Computed values

Mg5SSe4 (I4/mmm) (-1.5% biaxial strain in the (001) plane) was studied in PET-OMat-S (machine-learned potential), where its volume per atom equals 19.9 Å^3/atom.
Within HISS, hexagonal ZnTiO3 is found to have a volume per atom of 10.2 Å^3/atom.